In₈PdY₂ in P4/mmm, No. 123 by DFT (r2SCAN) → electrons per atom (filled shells, In 5p) 2.0, band centre from the Fermi level (filled shells, In 5p) -3.30 eV
CaCu₉Sr₂ in R-3m, No. 166 by DFT (r2SCAN) → electrons per atom (filled shells, Cu 3d) 9.8, band centre from the Fermi level (filled shells, Cu 3d) -3.03 eV
In₄Rh₃Ru in P4/mmm, No. 123 by DFT (r2SCAN) → electrons per atom (filled shells, In 5p) 2.0, band centre from the Fermi level (filled shells, In 5p) -4.05 eV
Rh₃Si₂Sr₃ in Pnma, No. 62 by DFT (r2SCAN) → electrons per atom (filled shells, Rh 4d) 8.7, band centre from the Fermi level (filled shells, Rh 4d) -2.21 eV, electrons per atom (filled shells, Si 3p) 3.1, band centre from the Fermi level (filled shells, Si 3p) -3.00 eV
AgCsScTe₃ in P2₁/m, No. 11 by r2SCAN+rVV10 → electrons per atom (filled shells, Cs 5p) 6.0, band centre from the Fermi level (filled shells, Cs 5p) -8.51 eV, electrons per atom (filled shells, Ag 4d) 9.8, band centre from the Fermi level (filled shells, Ag 4d) -4.08 eV, electrons per atom (filled shells, Sc 3d) 1.7, band centre from the Fermi level (filled shells, Sc 3d) -1.74 eV
BaCu9Si4 in I4/mcm by DFT (r2SCAN) → electrons per atom (filled shells, Ba 5p) 6.0, band centre from the Fermi level (filled shells, Ba 5p) -13.03 eV, electrons per atom (filled shells, Cu 3d) 9.7, band centre from the Fermi level (filled shells, Cu 3d) -3.60 eV, electrons per atom (filled shells, Si 3p) 3.5, band centre from the Fermi level (filled shells, Si 3p) -3.98 eV
Gd₃Li₄Si₄ in Immm, No. 71 by DFT (r2SCAN) → electrons per atom (filled shells, Gd 5d) 2.2, band centre from the Fermi level (filled shells, Gd 5d) -1.91 eV, electrons per atom (filled shells, Gd 4f) 7.0, band centre from the Fermi level (filled shells, Gd 4f) -5.11 eV, electrons per atom (filled shells, Si 3p) 3.3, band centre from the Fermi level (filled shells, Si 3p) -1.69 eV
F₁₂Ga₃K₂Li in R-3m, No. 166 by DFT (r2SCAN) → electrons per atom (filled shells, F 2p) 5.7, band centre from the valence band top (filled shells, F 2p) -1.57 eV
Ru₅Sc₂Si₃ in Cmc2₁, No. 36 by DFT (r2SCAN) → electrons per atom (filled shells, Sc 3d) 1.8, band centre from the Fermi level (filled shells, Sc 3d) -2.27 eV, electrons per atom (filled shells, Ru 4d) 7.5, band centre from the Fermi level (filled shells, Ru 4d) -2.53 eV, electrons per atom (filled shells, Si 3p) 2.7, band centre from the Fermi level (filled shells, Si 3p) -3.93 eV
Ca₂Ni₃ in Immm, No. 71 by DFT (r2SCAN) → electrons per atom (filled shells, Ni 3d) 9.0, band centre from the Fermi level (filled shells, Ni 3d) -1.61 eV
Ni₂O₄Rb₅ in P-1, No. 2 by DFT (r2SCAN) → electrons per atom (filled shells, Rb 4p) 5.9, band centre from the valence band top (filled shells, Rb 4p) -12.45 eV, electrons per atom (filled shells, Ni 3d) 8.4, band centre from the valence band top (filled shells, Ni 3d) -2.66 eV, electrons per atom (filled shells, O 2p) 5.2, band centre from the valence band top (filled shells, O 2p) -3.61 eV
SrIr2GeSi in I4mm by DFT (r2SCAN) → electrons per atom (filled shells, Si 3p) 2.9, band centre from the Fermi level (filled shells, Si 3p) -4.21 eV
Sr3Ag2Sc2O5S2 in I4/mmm by DFT (r2SCAN) → electrons per atom (filled shells, Ag 4d) 9.8, band centre from the valence band top (filled shells, Ag 4d) -3.50 eV, electrons per atom (filled shells, Sc 3d) 1.3, band centre from the valence band top (filled shells, Sc 3d) -2.94 eV, electrons per atom (filled shells, O 2p) 5.1, band centre from the valence band top (filled shells, O 2p) -2.38 eV
BiEu₃O₁₄Pb₄ in R-3m, No. 166 by DFT (r2SCAN) → electrons per atom (filled shells, O 2p) 4.9, band centre from the valence band top (filled shells, O 2p) -2.31 eV
C₆H₈GdNO₉S in P-1, No. 2 by r2SCAN+rVV10 → electrons per atom (filled shells, Gd 4f) 7.0, band centre from the valence band top (filled shells, Gd 4f) -2.71 eV, electrons per atom (filled shells, C 2p) 2.5, band centre from the valence band top (filled shells, C 2p) -5.14 eV, electrons per atom (filled shells, O 2p) 4.8, band centre from the valence band top (filled shells, O 2p) -3.33 eV
AsNdORu in P4/nmm, No. 129 by DFT (r2SCAN) → electrons per atom (filled shells, As 4p) 3.5, band centre from the Fermi level (filled shells, As 4p) -3.92 eV, electrons per atom (filled shells, O 2p) 4.8, band centre from the Fermi level (filled shells, O 2p) -4.06 eV
Cr₂GeN in R-3m, No. 166 by DFT (r2SCAN) → electrons per atom (filled shells, N 2p) 4.2, band centre from the Fermi level (filled shells, N 2p) -5.67 eV
AlNb₅Sb₂ in I4/mcm, No. 140 by DFT (r2SCAN) → electrons per atom (filled shells, Sb 5p) 3.3, band centre from the Fermi level (filled shells, Sb 5p) -4.36 eV
LaNi₄Sn₁₂ in Im-3, No. 204 by DFT (r2SCAN) → electrons per atom (filled shells, Sn 5s) 1.5, band centre from the Fermi level (filled shells, Sn 5s) -7.09 eV, electrons per atom (filled shells, Sn 5p) 2.5, band centre from the Fermi level (filled shells, Sn 5p) -2.97 eV
Fe₃Mn₂ in C2/c, No. 15 by DFT (r2SCAN) → electrons per atom (filled shells, Mn 3d) 5.7, band centre from the Fermi level (filled shells, Mn 3d) -2.30 eV, electrons per atom (filled shells, Fe 3d) 6.7, band centre from the Fermi level (filled shells, Fe 3d) -2.62 eV
IrNi₃V in Cm, No. 8 by DFT (r2SCAN) → electrons per atom (filled shells, V 3d) 3.9, band centre from the Fermi level (filled shells, V 3d) -2.46 eV, electrons per atom (filled shells, Ni 3d) 8.8, band centre from the Fermi level (filled shells, Ni 3d) -2.22 eV, electrons per atom (filled shells, Ir 5d) 8.0, band centre from the Fermi level (filled shells, Ir 5d) -3.75 eV
Cs₂KTe₃ in Cmcm, No. 63 by r2SCAN+rVV10 → electrons per atom (filled shells, Te 5p) 4.8, band centre from the Fermi level (filled shells, Te 5p) -1.76 eV
Y6RhPt5 in Immm by DFT (r2SCAN) → electrons per atom (filled shells, Y 4d) 2.0, band centre from the Fermi level (filled shells, Y 4d) -3.01 eV, electrons per atom (filled shells, Rh 4d) 8.5, band centre from the Fermi level (filled shells, Rh 4d) -2.28 eV, electrons per atom (filled shells, Pt 5d) 9.0, band centre from the Fermi level (filled shells, Pt 5d) -3.54 eV
Mg₃N₆Sc₂U in C2/m, No. 12 by DFT (r2SCAN) → electrons per atom (filled shells, N 2p) 4.3, band centre from the valence band top (filled shells, N 2p) -2.06 eV